{"formula": "MnCaLiH₈", "sg": "I-4", "xc": "HSE06", "calculated bandgap energy [eV]": 3.62}
{"formula": "LuNaCl₄", "sg": "P2/c", "xc": "HSE06", "calculated bandgap energy [eV]": 6.41}